DFT results

compound	symmetry	method	calculated minimum direct band gap [eV]	calculated SOC-corrected band gap [eV]	mass density [g/cm^3]	energy relative to competing phases [meV per atom]
GaCd₂CuS₄	No. 8	hybrid DFT (HSE06)	1.27	1.25	4.39	67